Simulation summary

| formula | case | functional | remark | length of the shortest adsorbate-to-surface F-Ta bond [Å] |
|---|---|---|---|---|
| MoF6 adsorbed on bare θ-TaN(0001), ending in Ta | coverage 1.12 per nm², intact | rev-vdW-DF2 | partly dissociated, with a bond stretched by over 18%; the surface is metastable, as it has a lower form; at best metastable, as a reacted form is lower in r2SCAN+rVV10 | 1.99 |